DFT results

rVV10 run on C2H4P4 (Cc), at 1.5 GPa finished: conduction-band effective mass = 0.68 m_e
r2SCAN run on SnSi5 (P2/c) finished: conduction-band effective mass = 0.28 m_e
HSE06 run on Na2Nb2Se3S (P3m1) finished: conduction-band effective mass = 0.51 m_e
PBEsol run on CaGa4O7 (C2/c) finished: conduction-band effective mass = 0.35 m_e
LDA run on rhodochrosite (MnCO3) (R-3c), +1% uniaxial strain along [0001] finished: conduction-band effective mass = 1.65 m_e
PBEsol run on Cs2MnF5 (P4/mmm) (remark: not the ground state; doubtful: the gap is so narrow that the bands may be inverted) finished: conduction-band effective mass = 3.40 m_e
PBEsol run on Ag3TlZrS4 (P-43m), +0.5% biaxial strain in the (001) plane (remark: doubtful) finished: conduction-band effective mass = 0.60 m_e
GLLB-SC run on Ca2B2SiO7 (P-421m), -1% uniaxial strain along [100] finished: conduction-band effective mass = 0.57 m_e
GLLB-SC run on I2Br (C2), +1% uniaxial strain along [100], other dimensions held finished: conduction-band effective mass = 0.84 m_e
TM run on A-type Y2O3 (P-3m1), -1.2% uniaxial strain along [1-100] finished: conduction-band effective mass = 0.80 m_e
HSE06 run on Sc2VPO8 (I-4m2), at 1.5 GPa finished: conduction-band effective mass = 1.51 m_e
PBEsol run on TlSeS (P2_1/c) finished: conduction-band effective mass = 0.81 m_e